| Crystal | Space group | Theory | Result |
|---|---|---|---|
| LiTlPuCl6 | P-31c, trigonal | r²SCAN+U | zz component of the Li electric-field-gradient tensor in its principal axis system 0.008 ×10²¹ V/m²; asymmetry parameter η of the Li EFG tensor 0.89; magnitude of the Li quadrupole coupling constant 0.0074 MHz; highest nuclear quadrupole resonance frequency of lithium 0.0042 MHz; zz component of the Tl electric-field-gradient tensor in its principal axis system -3.78 ×10²¹ V/m²; asymmetry parameter η of the Tl EFG tensor 0.24 |
| ordered Ba0.75Ca0.25Ga | C2/m, monoclinic | r²SCAN | zz component of the Ca electric-field-gradient tensor in its principal axis system -5.45 ×10²¹ V/m²; asymmetry parameter η of the Ca EFG tensor 0.82; magnitude of the Ca quadrupole coupling constant 5.37 MHz; highest nuclear quadrupole resonance frequency of calcium 1.07 MHz; zz component of the Ga electric-field-gradient tensor in its principal axis system -4.66 ×10²¹ V/m²; asymmetry parameter η of the Ga EFG tensor 0.43 |